Computed values

When ordered Ga0.2Al0.8Sb (I-4, no. 82) is calculated with r2SCAN+rVV10, the enthalpy of formation is -0.2 eV atom⁻¹.
When Ca3CdO4 (Pmmn, no. 59) is calculated with HSE, the enthalpy of formation is -2.5 eV atom⁻¹.
We ran r²SCAN on alpha-Ga4GeO8 and found that its enthalpy of formation is -2.0 eV atom⁻¹.
When YMg3Rh (P21/m) is calculated with r²SCAN, the enthalpy of formation is -0.4 eV atom⁻¹.
We ran r²SCAN on Ag2CdSiS4 (Pna21, no. 33) and found that its enthalpy of formation is -0.6 eV atom⁻¹.
When MnZn8 (I4/mmm, no. 139) is calculated with r²SCAN, the enthalpy of formation is 0.0 eV atom⁻¹.
We ran DFT-LDA on HfSBr (R3m) and found that its enthalpy of formation is -1.4 eV atom⁻¹.
We ran r²SCAN on Hf6IrSb2 (P-62m, no. 189) and found that its enthalpy of formation is -0.7 eV atom⁻¹.
When Zr2PbSi3 (Pmmn) is calculated with r²SCAN, the enthalpy of formation is -0.4 eV atom⁻¹.
When Pb2SeS (R-3m) is calculated with r2SCANh, the enthalpy of formation is -0.7 eV atom⁻¹.
We ran r2SCAN+rVV10 on CsHg2Br4 (P1) and found that its enthalpy of formation is -0.9 eV atom⁻¹.
We ran GGA-PBEsol on LaAu3In4 (P4/mmm, no. 123) and found that its enthalpy of formation is -0.5 eV atom⁻¹.
When Ba6AgO2 (C2/c, no. 15) is calculated with HSE, the enthalpy of formation is -1.2 eV atom⁻¹.
When TlBa2NbO6 (C2/m, no. 12) is calculated with r²SCAN, the enthalpy of formation is -2.6 eV atom⁻¹.
When CuHg2GaS4 (I-4, no. 82) is calculated with HSE, the enthalpy of formation is -0.5 eV atom⁻¹.
We ran HSE on RbAg2AsS4 (I-42m, no. 121) and found that its enthalpy of formation is -0.5 eV atom⁻¹.